Simulation summary

Compound	Space group	System	Functional	Electron band mass [m_e]
Mg2CdZn3O6	P3m1	+2.4% biaxial strain in the (11-20) plane	DFT-PBEsol	0.22
BaSrHf2O6	#44	-	PBE+U	0.57